Computed values

According to r2SCAN shifted to the HSE06 gap, ZnMoN₂ (space group No. 194) has a calculated excess of the optical onset over the energy gap of 1.39 eV, an E_onset (direct absorption, α = 10/μm) of 2.72 eV, a direct-transition absorption coefficient α(589 nm) of 0.00 per μm and an ideal solar cell efficiency for a 0.5 μm thick absorber with direct absorption only of 4.7 %.
At the DFT-r2SCAN level, Tm2Pt (space group Pnma) shows a reflectivity at 450 nm of 46 %, a reflectivity at 550 nm of 51 %, a reflectivity at 633 nm of 50 % and a reflectivity at 650 nm of 49 %.